Simulation summary

[r2SCAN, intrinsic part, bands filled at 300 K] Hf6CN5 [No. 12]: σ_SH (r2SCAN, spin ∥ spin current) = 77 ħ/e S/cm, intrinsic spin Hall conductivity calculated with r²SCAN = -122 ħ/e S/cm
[r2SCAN, from the elastic constants] MgPt3O6 [No. 65]: polycrystalline longitudinal sound velocity = 5.50 km/s, v_t (polycrystal) = 2.74 km/s, elastic Debye temperature = 404 K
[anisotropic Eliashberg theory in PBEsol, with spin-orbit coupling] La2ZnBi4 [No. 115]: superconducting transition temperature from anisotropic Eliashberg theory including spin-orbit coupling = 0.1 K
[HSE] InAlO2 [R-3m]: total magnetic moment per atom = 0.00 Bohr magnetons per atom
[r²SCAN] ThAl3 [No. 194], (10-10) surface: surface energy γ = 1.26 J/m²
[r2SCAN, with independent particles] Ti2TaSn [No. 63]: Im(ñ) of the film at 365 nm = 2.54, optical constant n of the film at a wavelength of 365 nm = 3.01
[Meep, on r2SCAN] Pd4Cu [No. 139]: wire-grid polarizer extinction ratio at 365 nm = 22.8 dB, optical transmission through the wire-grid polarizer (WGP) at 365 nm = 67 %
[r²SCAN] Fe2Ir [No. 63], (001) surface: surface energy γ = 2.47 J/m²